DFT results

DFT (r2SCAN) gives δ′-Ti₂N (I4₁/amd) a principal plasma energy ratio ħω_p,mid/ħω_p,max of 1, a flat-surface absorptance averaged over the solar spectrum of 43 %, a visible light transmittance of a film 200 nm thick of 0.00 %, a −ε1/ε2 at 555 nm of 0.06, a reflectance R at λ = 555 nm of 54 % and a reflectivity difference ΔR between polarisations at λ = 555 nm of 8 points. r²SCAN+rVV10 gives Er3BiMgSe3 (Pm-3m) a principal plasma energy ratio ħω_p,mid/ħω_p,max of 1, a flat-surface absorptance averaged over the solar spectrum of 56 %, a visible light transmittance of a film 200 nm thick of 5 %, a −ε1/ε2 at 555 nm of 0.00, a reflectance R at λ = 555 nm of 12 % and a reflectivity difference ΔR between polarisations at λ = 555 nm of 0 points. r²SCAN+rVV10 predicts that monoclinic Si₃C₁₃ (P2) has a principal plasma energy ratio ħω_p,mid/ħω_p,max of 0.65, a flat-surface absorptance averaged over the solar spectrum of 72 %, a visible light transmittance of a film 10 nm thick of 60 %, a −ε1/ε2 at 1064 nm of 0.00, a reflectance R at λ = 1064 nm of 23 % and a reflectivity difference ΔR between polarisations at λ = 1064 nm of 26 points. DFT (r2SCAN) gives C14 Ta₂Ni₃Si a principal plasma energy ratio ħω_p,mid/ħω_p,max of 0.64, a flat-surface absorptance averaged over the solar spectrum of 41 %, a visible light transmittance of a film 10 nm thick of 22 %, a −ε1/ε2 at 633 nm of 0.02, a reflectance R at λ = 633 nm of 55 % and a reflectivity difference ΔR between polarisations at λ = 633 nm of 12 points.